Simulation summary

We ran PBE+D3(BJ) on LiCuBr2 (P-4m2) (+0.75% biaxial strain in the (001) plane) and found that its lattice constant a is 4.158 Å, its lattice constant c is 5.071 Å, its density is 4.362 g/cm³, its mean distance to the nearest neighbour is 2.487 Å, its shortest distance from Li to its first shell of neighbours is 2.487 Å and its longest distance from Li to its first shell of neighbours is 2.487 Å. We ran GGA-PBE on Nb2WMo (Pmm2) (at 16 GPa) and found that its lattice constant a is 3.161 Å, its lattice constant b is 4.474 Å, its lattice constant c is 8.973 Å, its density is 12.19 g/cm³, its mean distance to the nearest neighbour is 2.721 Å and its shortest distance from W to its first shell of neighbours is 2.729 Å.